We ran HSE06-D3(BJ)//r²SCAN+rVV10 on a neutral P atom on C's site in diamond(110) covered with H (1.07 nm² cell) (remark: r2SCAN+rVV10 missed its lab check; a carrier lies partly on the slab's underside; its electronic state is in doubt) and found that its segregation energy from the fifth atomic layer to the top atomic layer (negative if favourable) is -1.72 eV, its segregation energy, atomic layer 5 → atomic layer 2 (negative values favor segregation) is -0.47 eV, its relative energy of the impurity in the third vs. the fifth atomic layer (negative if the third is more stable) is -0.13 eV, its segregation energy from layer 5 to layer 4, negative if favorable is -0.03 eV and its segregation energy from the fifth atomic layer to the top atomic layer, with that site's H gone to the gas as ½ H2 (negative if favourable) is -3.18 eV.